Calculated properties

Calculations on MnSrCs$_2$I$_2$Br$_4$ [I4/mmm, #139] with PBEsol (remark: doubtful: the cell and its end members may not have kept one structure) yield an energy of mixing from Cs2SrMnBr6 and Cs2SrMnI6 in the Fm-3m structure of 5.094 meV/atom.

With MACE-MPA-0 (machine-learned potential), we obtain for MnSrCs$_2$I$_5$Br [I4mm, #107] (remark: doubtful: the cell and its end members may not have kept one structure) an energy of mixing from Cs2SrMnBr6 and Cs2SrMnI6 in the Fm-3m structure of -0.063 meV/atom.